Calculated properties

| Crystal | System | Functional | Remark | Co 2p3/2 core-level binding energy (CLBE, Fermi-level reference, aligned to one measured peak) [eV] |
|---|---|---|---|---|
| (111)-oriented CoSi2 with a bare surface ending in the atomic planes Si, Co, Si | Co atom (bonded to 4 C and Co, and to Si of the surface) of intact adsorbed Co2(CO)8, at a coverage of 0.91/nm² | RPBE ΔSCF on r2SCAN+rVV10 geometries | its lab check passed, but had no case like this; its calibration, in a metal, may not carry over; at best metastable, as a reacted form is lower; less sure for a transition metal in a compound | 780.35 |